DFT results

1. Sr2PtAu3Ge4 [P-4m2]: r²SCAN wavelength (dip in reflectance) 400 nm, reflectance (dip in reflectance) 38 %
2. TaS5 [P21/m]: r²SCAN+rVV10 wavelength (dip in reflectance) 440 nm, reflectance (dip in reflectance) 27 %
3. LaZnGeO [P4/nmm]: r²SCAN wavelength (dip in reflectance) 720 nm, reflectance (dip in reflectance) 14 %
4. ScRuGa [P-62m]: r²SCAN wavelength (dip in reflectance) 490 nm, reflectance (dip in reflectance) 49 %
5. ScNiRhPt [Pmmm]: r²SCAN wavelength (dip in reflectance) 620 nm, reflectance (dip in reflectance) 53 %
6. Sr2ZrPt4Sn3 [P-4m2]: r²SCAN wavelength (dip in reflectance) 630 nm, reflectance (dip in reflectance) 45 %
7. LaPtZn [P-62m]: r²SCAN wavelength (dip in reflectance) 420 nm, reflectance (dip in reflectance) 33 %
8. CaNiRhGe2 [I-4m2]: r²SCAN wavelength (dip in reflectance) 510 nm, reflectance (dip in reflectance) 39 %
9. MgAg2Zn [I-4m2]: r²SCAN wavelength (dip in reflectance) 530 nm, reflectance (dip in reflectance) 70 %
10. Ac2AuO2 [I4/mmm]: r²SCAN wavelength (dip in reflectance) 660 nm, reflectance (dip in reflectance) 5 %
11. Ta2NiIr [P4/mmm]: r²SCAN wavelength (dip in reflectance) 720 nm, reflectance (dip in reflectance) 57 %
12. Ca2PdSi3 [P6/mmm]: r²SCAN wavelength (dip in reflectance) 700 nm, reflectance (dip in reflectance) 33 %
13. La3YCu4 [P4/mmm]: r²SCAN wavelength (dip in reflectance) 560 nm, reflectance (dip in reflectance) 45 %
14. gersdorffite (NiAsS) [P213]: r²SCAN wavelength (dip in reflectance) 580 nm, reflectance (dip in reflectance) 42 %
15. La2IrPdAs2O2 [P-4m2]: r²SCAN wavelength (dip in reflectance) 720 nm, reflectance (dip in reflectance) 11 %
16. SrAg3Se3 [R-3]: r²SCAN+rVV10 wavelength (dip in reflectance) 730 nm, reflectance (dip in reflectance) 3 %
17. Mo3PtN [Pm-3m]: r²SCAN wavelength (dip in reflectance) 610 nm, reflectance (dip in reflectance) 53 %
18. La3PdPt2 [R-3c]: r²SCAN wavelength (dip in reflectance) 500 nm, reflectance (dip in reflectance) 32 %
19. TiVCo [Cmcm]: r²SCAN wavelength (dip in reflectance) 520 nm, reflectance (dip in reflectance) 54 %
20. Ac2IrHg [R-3m]: r²SCAN wavelength (dip in reflectance) 420 nm, reflectance (dip in reflectance) 43 %
21. TmMgSn [I4/mmm]: r²SCAN wavelength (dip in reflectance) 660 nm, reflectance (dip in reflectance) 43 %
22. HfTe2 [R-3m]: r²SCAN+rVV10 wavelength (dip in reflectance) 440 nm, reflectance (dip in reflectance) 20 %
23. MoFeNiPt [I-4m2]: r²SCAN wavelength (dip in reflectance) 520 nm, reflectance (dip in reflectance) 58 %
24. MgMoB4 [P6/mmm]: r²SCAN wavelength (dip in reflectance) 570 nm, reflectance (dip in reflectance) 45 %